Within r²SCAN, trigonal Ti2Mn4Al3 (P-3m1) is found to have a shear modulus of 67 GPa and a Young's modulus of 161 GPa. Within r²SCAN, tetragonal ZrNbAg (P4/nmm) is found to have a shear modulus of 45 GPa and a Young's modulus of 120 GPa. Within r2SCAN+rVV10, the (100) surface of Mn2Te3O8 (C2/c) is found to have a surface energy of 0.59 J/m². orthorhombic SrCu2GeSe4 (Ama2) was studied in an optimally tuned hybrid (PBE-based), where its tuned share of exact exchange at short range equals 32.4 % and its spread of the Wannier function that it's tuned on equals 2.38 Å². Within the study of doping limits (r2SCAN, against HSE06's band edges), SnGe4Te4S (R3m) is found to have a n-type doping limit below the conduction-band bottom of 0.72 eV and a p-type doping limit above the valence-band top of -0.34 eV. Within r²SCAN, the (101) surface plane of tetragonal Zr2Cu2In (P42/mnm) is found to have an adsorption energy of H by r2SCAN of -0.931 eV. Within r²SCAN, trigonal PmMn2O6 (P-31m) is found to have an energy of formation of -2.38 eV per atom. Within r²SCAN, CuCo2O4 (Imma) is found to have a bulk modulus of 210 GPa. The O interstitial in rock-salt chromium(III) nitride (Fm-3m) was studied in r2SCAN+U, where its binding energy of one added O atom equals -1.48 eV, its volume that one added O atom takes up equals 10.7 Å³ and its change of the cell's net moment with one O atom added equals 0.00 μB. Within r2SCAN+rVV10, NiZnGa (P42/mmc) is found to have a volume of 14.6 Å³ per atom. Within r²SCAN, MnIr7N16 (P1) is found to have a calculated band gap of 0.16 eV. Within r²SCAN, tetragonal La8Rh5Cu (I-4) is found to have a volume of 26.2 Å³ per atom. monoclinic AgBi6S9 (C2/m) was studied in r2SCAN+rVV10, where its net moment equals 0.00 μB per atom. La on Ca's site in NaCa2Cl5 (Cmcm) was studied in the study of a defect in HSE06 (with r2SCAN+rVV10's lattice and size correction), where its defect's acceptor level by HSE06, above the valence-band top equals 6.10 eV, its defect's deepest level by HSE06, from the nearer band edge equals 1.33 eV and its dopant donor level below the conduction-band bottom, by HSE06 equals 1.33 eV. Within the study of a defect in HSE06 (with r2SCAN+rVV10's lattice and size correction), Ta replacing Sc in orthorhombic ScInTe3 (Cmc21) is found to have a defect's donor level by HSE06, below the conduction-band bottom of 0.76 eV and a defect's deepest level by HSE06, from the nearer band edge of 0.38 eV. Within r²SCAN, the (201) surface plane of orthorhombic LuPdGa (Pnma) is found to have a surface energy of 1.44 J/m².